Within DD-r2SCAN, F at the O position in m-HfO2 (on the O site with 3 Hf neighbours at a mean 2.08 Å, net spin 1 μB at charge 0 and 0 μB at charge -1) (remark: a lower electronic state was found; such values missed their lab check) is found to have a relaxation energy (charge 0, from the geometry of charge -1) of 0.85 eV, a Huang Rhys factor (charge 0, from the geometry of charge -1) of 23, an effective phonon energy (charge 0, along the 0/-1 configuration coordinate) of 28 meV, a relaxation energy (charge -1, from the geometry of charge 0) of 0.62 eV, a Huang Rhys factor (charge -1, from the geometry of charge 0) of 16 and an effective phonon energy (charge -1, along the 0/-1 configuration coordinate) of 27 meV.
Pt at the Si position in beta-Si3N4 (net spin 1 μB at charge -3 and 0 μB at charge -4) was studied in DD-r2SCAN (remark: an unsure charge correction; such values missed their lab check), where its relaxation energy (charge -3, from the geometry of charge -4) equals 1.24 eV, its Huang Rhys factor (charge -3, from the geometry of charge -4) equals 46, its effective phonon energy (charge -3, along the -3/-4 configuration coordinate) equals 23 meV, its relaxation energy (charge -4, from the geometry of charge -3) equals 1.17 eV, its Huang Rhys factor (charge -4, from the geometry of charge -3) equals 45 and its effective phonon energy (charge -4, along the -3/-4 configuration coordinate) equals 22 meV.
Within DD-r2SCAN, Os at the Si position in α-quartz SiO2 (space group P3_221) (net spin 2 μB at charge +2 and 1 μB at charge +1) (remark: the spin is unsure; such values missed their lab check) is found to have a relaxation energy (charge +2, from the geometry of charge +1) of 1.36 eV, a Huang Rhys factor (charge +2, from the geometry of charge +1) of 43, an effective phonon energy (charge +2, along the +2/+1 configuration coordinate) of 25 meV, a relaxation energy (charge +1, from the geometry of charge +2) of 1.47 eV, a Huang Rhys factor (charge +1, from the geometry of charge +2) of 39 and an effective phonon energy (charge +1, along the +2/+1 configuration coordinate) of 32 meV.